Simulation summary

At the GW (G₀W₀@r2SCAN) level, cubic calcium hexafluorozirconate [Fm3̄m] shows a calculated band-gap energy of 11.17 eV.
At the SevenNet-0+D3(BJ) (machine-learned potential) level, Li2CdSiS2Te2 [Fmm2] shows a Hill-averaged shear modulus GH of 6.83 GPa, a Young's modulus (Voigt–Reuss–Hill average) of 19.12 GPa, a frequency of the highest optical mode at Γ in the computed cell of 458.2 cm^-1, a Poisson's ratio νH in the Hill approximation of 0.400, an isotropic aggregate VP of 3.159 km/s and a transverse elastic wave velocity in the polycrystal of 1.292 km/s.
According to DFT (r2SCAN), HfAgIn [P63/mmc] (on the lattice of HfPdIn) has an out-of-plane (c-axis) ρλ product of 4.989 10⁻¹⁶ Ω m².
At the DFT (r2SCAN) level, GeSi₁₀Sn₃ [R3m] (remark: doubtful: the gap is so narrow that the bands may be inverted) shows a hole effective mass mh* harmonically averaged over directions of 0.177 m0.
According to hybrid DFT (HSE06), AgBaO₂ [Cmmm] (with the lattice vectors of SrAgO₂) has a density of electronic states g(E) within roughly 0.2 eV on either side of the Fermi level of 0.121 states/eV per atom.
At the MS0 level, HfInPd₂ [Cmmm] shows a mean atomic volume of 17.7 Å³ per atom.
At the vdW-DF3-opt2 level, Y2RhSi [Amm2] shows a mean atomic volume of 21.5 Å³ per atom.
According to r2SCAN+D3(BJ), calcium zinc oxysulfide [P6₃mc] (-0.75% strain applied along the [112̄0] axis) has a static εr of 9.9.